Simulation summary

Crystal & Case & Functional & ΔE vs. the undeformed cell [meV atom⁻¹] & Longitudinal stress in uniaxial tension (+) or compression (−) [GPa] \\
\hline
zinc blende CdSe & +1% strain along the [110] axis, no transverse cell relaxation & MACE-MPA-0 (machine-learned potential) & 0.562 & 0.585 \\